First-principles data

| Formula | Case | Functional | Remark | Activation energy from the adsorbed reactant [eV] |
|---|---|---|---|---|
| surface reaction Mo(PF2)(PF3)2_ads → Mo(PF3)2_ads + PF2_ads over Mo(110) | - | RPBE//rev-vdW-DF2 | - | 0.45 |
| reaction Ru(CH2CHCH2)(CH2CHCH)(cod)* → Ru(CH2CHCH2)(cod)* + CH2CHCH* on Ru(0001) | cod: 1,5-cyclooctadiene | rev-vdW-DF2 | this method missed its lab check | 0.71 |